Simulation summary

OsTh$_4$CSb$_2$ [P$\bar{3}$m1], (10$\bar{1}$2) facet by DFT (r2SCAN) → work function 3.28 eV
ScNaO$_2$ [R$\bar{3}$m], temperature: 300 by Boltzmann equation in PET-MAD, on a structure that the potential relaxed and DFT didn't → mean lattice thermal conductivity at 300 K by the Boltzmann equation in a learned potential 11.67 W/(m K), lattice thermal conductivity in its best direction at 300 K by the Boltzmann equation in a learned potential 14.69 W/(m K), lattice thermal conductivity in its worst direction at 300 K by the Boltzmann equation in a learned potential 5.62 W/(m K), ratio of the best direction's lattice thermal conductivity to the worst's at 300 K by the Boltzmann equation in a learned potential 2.61, mean lattice thermal conductivity with one isotope of each element at 300 K by the Boltzmann equation in a learned potential 11.67 W/(m K), mean width of the phonons, as a share of their frequency, at 300 K by the Boltzmann equation in a learned potential 1.78 %
BiNa [P4/mmm] by r²SCAN+rVV10 → volume 27.7 Å³/atom
SnMgAsP [I2$_1$2$_1$2$_1$], (102) facet by r²SCAN+rVV10 → surface energy 0.85 J/m2
CuNaKAsS$_4$ [I$\bar{4}$] by r²SCAN+rVV10 → bulk modulus 38 GPa
CuPt-ordered InAs$_{0.5}$P$_{0.5}$ by hybrid DFT (HSE06) → volume 27.1 Å³/atom
orthorhombic perovskite barium hafnium sulfide by hybrid DFT (HSE06) → theoretical least direct gap 2.03 eV
Cd$_3$Hg$_3$TlGeAs$_3$Se$_{12}$ [R3] by r²SCAN+rVV10 → volume 28.6 Å³/atom
BiMg$_3$Sm [P4/nmm] by DFT (PBEsol) → bulk modulus 47 GPa
Rh$_2$Mg$_2$B [Cmce] by DFT (r2SCAN) → volume 14.0 Å³/atom
nitrosyl hexafluorophosphate ((NO)(PF$_6$)) [P$\bar{1}$] by r²SCAN+rVV10 → bulk modulus 25 GPa
In$_3$Ti [I4/mmm] by DFT (r2SCAN) → spin polarisation of the current, negative for the minority spin 0.00 %, lowest plasma frequency of any direction 3.71 eV, highest plasma frequency of any direction 4.11 eV, resistivity times mean free path 17.3 10⁻¹⁶ Ω m², resistivity times mean free path, along the best axis 17.0 10⁻¹⁶ Ω m², resistivity times mean free path, along the worst axis 17.9 10⁻¹⁶ Ω m²
Ruddlesden-Popper rubidium tetrachlorocadmate by r²SCAN+rVV10 → volume 30.8 Å³/atom
Ir3Ge2Te [P21/c] by r²SCAN+rVV10 → volume 16.9 Å³/atom
strontium nickelate (SrNiO$_3$) [C2/c] by r²SCAN+U+rVV10 → formation energy -1.83 eV/atom
Os$_3$WSc$_2$ [P6$_3$/mmc], (10$\bar{1}$2) facet by DFT (LDA) → surface energy 2.75 J/m2